Computed values

compound & symmetry & system & observed & functional & result \\
\hline
CsBi(SO$_4$)$_2$ & P$\bar{3}$, #147 & - & - & r2SCAN+rVV10 & energy of formation -1.70 eV per atom \\
ThBiPo & P4/nmm, #129 & - & - & linear response in r2SCAN & electron-phonon coupling λ in r2SCAN 0.32 \\
K$_2$PtH$_5$ & P4/mmm, #123 & - & - & r2SCAN+rVV10 & volume 15.3 Å³ per atom \\
LiAl7 & Fm-3m & - & - & r²SCAN & depth of absorption at 30.4 nm by TDDFT 578.9 nm; depth of absorption at 58.4 nm by TDDFT 308.6 nm; reflectance at 30.4 nm by TDDFT 0.12 %; reflectance at 58.4 nm by TDDFT 2.9 % \\
chalcopyrite MgSiP2 & I-42d & - & density = 2.29 g/cm³ (chalcopyrite, from lattice constants) & r²SCAN & density 2.28 g/cm³ \\
monoclinic LaBiOS$_2$ & - & - & - & r²SCAN & mean electron mass 0.26 electron masses \\
AlC2N3Te & Pmmn & - & - & r2SCAN+rVV10 & energy of formation -0.04 eV per atom \\
SrCd4Al & Cmmm & - & - & GGA-PBEsol & volume 23.3 Å³ per atom \\
TlPbLaCl$_6$ & Imm2, #44 & - & - & r2SCAN+rVV10 & volume 28.9 Å³ per atom \\
AlO(CNO) & Pmmn & - & - & r²SCAN & electronic permittivity 2.80 \\
NaBeN & P$\bar{6}$m2, #187 & gap: HSE06 & - & the Bethe-Salpeter equation (on r2SCAN's bands) & binding energy of the lowest singlet exciton by the Bethe-Salpeter equation 0.206 eV; height of the first bright exciton above the lowest singlet 0.000 meV; total oscillator strength of the first bright exciton 0.30 per nm³; best-polarised oscillator strength of the first bright exciton 0.5 per nm³; height of the lowest singlet exciton above the lowest triplet 8.7 meV \\
Rb2NaYSb2 & P-4m2 & - & - & r2SCAN+rVV10 & net moment 0.00 μB per atom \\
SrHI & Pnma & - & - & r2SCAN+rVV10 & calculated band gap 3.99 eV \\
RbAuO$_2$ & Cmcm, #63 & - & - & DD-r2SCANH with spin-orbit coupling & excess of the least direct gap over the band gap by DD-r2SCANH 0.54 eV \\
AgCd$_2$NbF$_6$ & P$\bar{3}$1m, #162 & - & - & r²SCAN & least plasma energy over polarisations 0.11 eV; share of sunlight that a flat surface absorbs 38 %; plasmonic quality −ε1/ε2 at 633 nm 2.68; reflectance at 633 nm 63 %; transmittance of daylight through a film 10 nm thick 90 % \\
breithauptite (NiSb) & - & - & density = 8.74 g/cm³ (breithauptite, X-ray density) & r²SCAN & density 8.75 g/cm³; energy above competing phases -76 meV/atom; cohesive energy 3.85 eV/atom; states at Fermi level 0.43 per eV per atom \\
W$_2$O$_3$(BO$_3$)$_2$ & Pc, #7 & - & - & r²SCAN & calculated band gap 2.98 eV \\
HfTiH$_3$ & P2/m, #10 & element: H & - & a learned potential, harmonic, on a structure that the potential relaxed and DFT didn't & lowest optical phonon at Γ (negative if imaginary) by a learned potential 92 cm⁻¹; highest phonon at Γ without the LO shift by a learned potential 1436 cm⁻¹; lowest phonon among the waves that double the cell (negative if imaginary) by a learned potential 45 cm⁻¹; top of the phonon spectrum by a learned potential 1445 cm⁻¹ \\